Computed values

the gas-phase ion-pair formation e⁻ + Nb(NtBu)(OH) → Nb(OH)⁻ + NtBu⁺ (rearranged) + e⁻ was studied in PBE0-D3(BJ)//ωB97X-D3(BJ) (remark: not checked against measurements; a ground state's spin is unsure), where its 0 K thermochemical threshold energy equals 10.52 eV.

the gas-phase dissociative electron attachment e⁻ + Mo(dmae)2 → Mo(dmae)⁻ (rearranged) + dmae (dmae: 2-dimethylaminoethoxo) was studied in r2SCAN-D4//ωB97X-D3(BJ) (remark: not checked against measurements; a ground state's spin is unsure), where its 0 K thermochemical threshold energy equals 4.40 eV.

Within r2SCAN-D4//ωB97X-D3(BJ), dissociative electron attachment to gas-phase Ti(CF3)Cl3 producing TiCl3⁻ and CF3 (remark: not checked against measurements) is found to have a 0 K thermochemical threshold energy of 0.27 eV.

Within r2SCAN-D4//ωB97X-D3(BJ), H-atom loss on electron ionization of gaseous BH3(PH3) (products: BH2(PH3)⁺ + H + 2 e⁻) (remark: not checked against measurements) is found to have a 0 K thermochemical threshold energy of 10.66 eV.

Within ωB97M-V//ωB97X-D3(BJ), the gas-phase reaction e + BO → O⁺ + B + 2e (remark: not checked against measurements) is found to have a 0 K thermochemical threshold energy of 22.05 eV.

the reaction Si(O)H2(g) + e⁻ → SiH2⁺(g) + O⁻(g) + e⁻ was studied in CCSD(T)//ωB97X-D3(BJ) (remark: not checked against measurements), where its 0 K thermochemical threshold energy equals 13.95 eV.

the gas-phase dissociative ionization e⁻ + Al(vinyl)3 → Al(vinyl)2⁺ + C2H3 + 2 e⁻ was studied in B2GP-PLYP-D3(BJ)//ωB97X-D3(BJ) (remark: not checked against measurements), where its 0 K thermochemical threshold energy equals 10.14 eV.

Within PBE0-D3(BJ)//ωB97X-D3(BJ), the reaction SeOBr2(g) + e⁻ → SeBr2⁺(g) + O⁻(g) + e⁻ (remark: not checked against measurements) is found to have a 0 K thermochemical threshold energy of 10.97 eV.

the gas-phase dissociative electron attachment e⁻ + CoCp(CO) → CoCp⁻ + CO was studied in r2SCAN-D4//ωB97X-D3(BJ) (remark: not checked against measurements; a structure keeps a stray imaginary mode), where its 0 K thermochemical threshold energy equals 1.60 eV.

Within B2GP-PLYP-D3(BJ)//ωB97X-D3(BJ), the gas-phase dissociative ionization e⁻ + In(OEt) → In + OEt⁺ (rearranged) + 2 e⁻ (remark: not checked against measurements) is found to have a 0 K thermochemical threshold energy of 9.77 eV.

Within PBE0-D3(BJ)//ωB97X-D3(BJ), electron-impact ion-pair formation of Ag⁺ and Br⁻ from gas-phase AgBr (remark: not checked against measurements) is found to have a 0 K thermochemical threshold energy of 7.13 eV.

the gas-phase ion-pair formation e⁻ + SiEtF2 → SiEtF⁺ + F⁻ + e⁻ was studied in ωB97M-V//ωB97X-D3(BJ) (remark: not checked against measurements), where its 0 K thermochemical threshold energy equals 10.23 eV.

Within PBE0-D3(BJ)//ωB97X-D3(BJ), electron-impact ion-pair formation of Hf⁺ and F⁻ from gas-phase HfF (remark: not checked against measurements; includes a large, rough spin-orbit shift; an atom's spin-orbit lowering may be too small) is found to have a 0 K thermochemical threshold energy of 10.10 eV.

Within PBE0-D3(BJ)//ωB97X-D3(BJ), the dissociative (e,2e) reaction of gas-phase MoCl5(OH) leading to neutral MoCl4(OH) and the Cl⁺ ion (remark: not checked against measurements) is found to have a 0 K thermochemical threshold energy of 14.26 eV.

gas-phase NO⁺ formation via e⁻ + Co(CO)2(NO)(NH3) → Co(CO)2(NH3) + NO⁺ + 2e⁻ was studied in B2GP-PLYP-D3(BJ)//ωB97X-D3(BJ) (remark: not checked against measurements; spin-contaminated), where its 0 K thermochemical threshold energy equals 11.46 eV.

Within CCSD(T)//ωB97X-D3(BJ), the dissociative (e,2e) reaction of gas-phase BCl2(AsH3) leading to neutral BCl(AsH3) and the Cl⁺ ion (remark: not checked against measurements; a ligand is only loosely held, with no true bond) is found to have a 0 K thermochemical threshold energy of 16.56 eV.

the reaction AsI2(g) + e⁻ → AsI⁺(g) + I⁻(g) + e⁻ was studied in r2SCAN-D4//ωB97X-D3(BJ) (remark: not checked against measurements), where its 0 K thermochemical threshold energy equals 7.54 eV.

the gas-phase dissociative ionization e⁻ + GeF4(SMe2) → GeF3(SMe2) + F⁺ + 2 e⁻ was studied in PBE0-D3(BJ)//ωB97X-D3(BJ) (remark: not checked against measurements), where its 0 K thermochemical threshold energy equals 22.28 eV.

electron-impact dissociative attachment of HfClBr2 gas forming HfClBr and Br⁻ was studied in PBE0-D3(BJ)//ωB97X-D3(BJ) (remark: not checked against measurements), where its 0 K thermochemical threshold energy equals 1.30 eV.

the negative-ion formation pathway Y(OH) + e⁻ → OH⁻ + Y in the gas phase was studied in B2GP-PLYP-D3(BJ)//ωB97X-D3(BJ) (remark: not checked against measurements; an atom's spin-orbit lowering may be too small), where its 0 K thermochemical threshold energy equals 3.94 eV.

the gas-phase dissociative electron attachment e⁻ + Mo(PhEt)(CO)3 → Mo(PhEt)(CO)2⁻ + CO (PhEt: ethylbenzene) was studied in ωB97M-V//ωB97X-D3(BJ) (remark: not checked against measurements), where its 0 K thermochemical threshold energy equals 1.06 eV.

Within ωB97M-V//ωB97X-D3(BJ), the dissociative (e,2e) reaction of gas-phase SiCl3(NSi2H6) leading to neutral SiCl2(NSi2H6) and the Cl⁺ ion (remark: not checked against measurements) is found to have a 0 K thermochemical threshold energy of 17.85 eV.

Within B2GP-PLYP-D3(BJ)//ωB97X-D3(BJ), the gas-phase dissociative ionization e⁻ + Si(tBu)F2 → SiF2 + tBu⁺ + 2 e⁻ (remark: not checked against measurements) is found to have a 0 K thermochemical threshold energy of 8.14 eV.

the gas-phase dissociative ionization e⁻ + SiH2Cl2 → SiH2Cl⁺ + Cl + 2 e⁻ was studied in CCSD(T)//ωB97X-D3(BJ) (remark: not checked against measurements), where its 0 K thermochemical threshold energy equals 12.56 eV.

Within ωB97M-V//ωB97X-D3(BJ), the gas-phase ion-pair formation e⁻ + AsH2Cl → AsH2⁺ + Cl⁻ + e⁻ (remark: not checked against measurements) is found to have a 0 K thermochemical threshold energy of 8.85 eV.

the gas-phase dissociative electron attachment e⁻ + WF3Cl → WF3 + Cl⁻ was studied in CCSD(T)//ωB97X-D3(BJ) (remark: not checked against measurements; a ground state's spin is unsure), where its 0 K thermochemical threshold energy equals 0.30 eV.

Within ωB97M-V//ωB97X-D3(BJ), the gas-phase dissociative ionization e⁻ + BF3(py) → BF3 + pyridine⁺ + 2 e⁻ (py: pyridine) (remark: not checked against measurements) is found to have a 0 K thermochemical threshold energy of 10.12 eV.

the gas-phase dissociative electron attachment e⁻ + IrCp(CO)(OH2) → Ir(CO)(OH2) + Cp⁻ was studied in ωB97M-V//ωB97X-D3(BJ) (remark: not checked against measurements), where its 0 K thermochemical threshold energy equals 1.06 eV.

dissociative ionization of gaseous TaCl4(OCH2CF3) to TaCl4⁺ + OCH2CF3 + 2e⁻ by electron impact was studied in B2GP-PLYP-D3(BJ)//ωB97X-D3(BJ) (remark: not checked against measurements), where its 0 K thermochemical threshold energy equals 11.25 eV.

the gas-phase ion-pair formation e⁻ + c-C4H6F2 → C4H6F⁺ (SMILES F[C]1CCC1) + F⁻ + e⁻ (parent molecule: 1,1-difluorocyclobutane) was studied in B2GP-PLYP-D3(BJ)//ωB97X-D3(BJ) (remark: not checked against measurements), where its 0 K thermochemical threshold energy equals 8.84 eV.

dissociative ionization of gaseous TiCl3(NSi2H6) to TiCl3⁺ + NSi2H6 + 2e⁻ by electron impact was studied in B2GP-PLYP-D3(BJ)//ωB97X-D3(BJ) (remark: not checked against measurements), where its 0 K thermochemical threshold energy equals 12.88 eV.

the gas-phase dissociative ionization e⁻ + As(OH)3 → As(OH)2 + OH⁺ + 2 e⁻ was studied in B2GP-PLYP-D3(BJ)//ωB97X-D3(BJ) (remark: not checked against measurements), where its 0 K thermochemical threshold energy equals 16.80 eV.